Computed values

formula; space group; functional; result
potassium cobalt chromium fluoride KCoCrF6; F-43m, cubic; r²SCAN; "highest magnetic moment on any atom 2.61 Bohr magnetons; saturation magnetisation μ_0M_s 0.57 T; energy by which FM order is favored over the best competing order 13 meV per magnetic atom"
Ca-La-Co-Bi compound Ca3La3CoBi2; P-62m, hexagonal; r²SCAN; "highest magnetic moment on any atom 1.56 Bohr magnetons; saturation magnetisation μ_0M_s 0.04 T; magnitude of the spin polarisation of the Fermi-level density of states 33 %; energy by which FM order is favored over the best competing order 1 meV per magnetic atom"
francium iron fluoride FrFeF3; C2/m, monoclinic; r2SCAN+U; "highest magnetic moment on any atom 3.50 Bohr magnetons; saturation magnetisation μ_0M_s 0.00 T; energy by which FM order is favored over the best competing order -10 meV per magnetic atom"
Tl3OsO5; Pmma; r²SCAN; "highest magnetic moment on any atom 0.29 Bohr magnetons; saturation magnetisation μ_0M_s 0.00 T; energy by which FM order is favored over the best competing order -17 meV per magnetic atom"
cesium uranium selenide CsU2Se6; Immm, orthorhombic; GGA-PBE; "highest magnetic moment on any atom 1.92 Bohr magnetons; saturation magnetisation μ_0M_s 0.18 T; magnitude of the spin polarisation of the Fermi-level density of states 92 %; energy by which FM order is favored over the best competing order 0.0 meV per magnetic atom"
MnBO3; C2/c; HSE; "highest magnetic moment on any atom 3.32 Bohr magnetons; saturation magnetisation μ_0M_s 0.00 T; energy by which FM order is favored over the best competing order -12 meV per magnetic atom"
calcium rhodium nitride Ca2RhN2; I4/mmm, tetragonal; r²SCAN; "highest magnetic moment on any atom 0.44 Bohr magnetons; saturation magnetisation μ_0M_s 0.00 T; magnitude of the spin polarisation of the Fermi-level density of states 0.0 %; energy by which FM order is favored over the best competing order -23 meV per magnetic atom"
calcium copper platinum oxide CaCu3Pt4O12; Im-3, cubic; r²SCAN; highest magnetic moment on any atom 0.61 Bohr magnetons